Computed values

LAK on r2SCAN geometries predicts that a Ga atom (bonded to 4 O; 3.70 Å from the defect) at an O vacancy holding one H (charge -1; as H on metal; the missing O was bonded to 2 Ga and 1 Zn; nearest metals Ga at 1.3 Å, Ga at 2.0 Å, Zn at 2.1 Å, Ga at 3.1 Å and Ga at 3.3 Å) in amorphous gallium-zinc oxide (2:1 Ga:Zn) (remark: such values missed their lab check; a learned potential made the glass; metals trap two of the electrons, and in HSE06 such forms are almost never as stable as charge +1; the sign means little, as η is near 1) has a C_Q (e²qQ/h) of ⁷¹Ga of 21.8 MHz.

HSE06 on r2SCAN geometries gives a Ga atom (neighbours O at 1.83, 1.83 and 1.88 Å; H at 1.55 Å; nearest metal Zn at 2.90 Å; 1.55 Å from the defect) at an O vacancy holding one H (charge -1; as H on metal; the missing O was bonded to 1 In, 1 Ga and 2 Zn; nearest metals Ga at 2.0 Å, In at 2.1 Å, Zn at 2.3 Å, Zn at 2.4 Å and In at 3.6 Å) in amorphous InGaZnO4 (remark: such values missed their lab check; a learned potential made the glass; it may ionize in a larger cell; metals trap two of the electrons, and in HSE06 such forms are almost never as stable as charge +1) a C_Q (e²qQ/h) of ⁷¹Ga of -27.6 MHz and an asymmetry ηQ of the quadrupole coupling tensor of 0.07.

LAK on r2SCAN geometries gives a Ga atom (neighbours O at 1.83, 1.84, 1.85 and 1.86 Å; nearest metal Ga at 3.05 Å; 2.5 Å from the defect) at interstitial H (charge +1; as a hydroxyl; nearest metals Ga at 2.3 Å, Ga at 2.4 Å, Ga at 2.5 Å, Ga at 2.5 Å and Ga at 3.1 Å) in amorphous gallium-zinc oxide (5:1 Ga:Zn) (remark: such values missed their lab check; a learned potential made the glass) a C_Q (e²qQ/h) of ⁷¹Ga of 20.5 MHz and an asymmetry ηQ of the quadrupole coupling tensor of 0.33.

HSE06 on r2SCAN geometries gives a Ga atom (bonded to 5 O; 3.57 Å from the defect) at interstitial H (charge -1; as H on metal; nearest metals Zn at 1.6 Å, Ga at 2.2 Å, Zn at 2.7 Å, Ga at 2.9 Å and In at 3.0 Å) in amorphous In-Ga-Zn oxide (In:Ga:Zn = 1:3:2) (remark: such values missed their lab check; a learned potential made the glass; usually not the lowest form at this charge) a C_Q (e²qQ/h) of ⁷¹Ga of 15.5 MHz.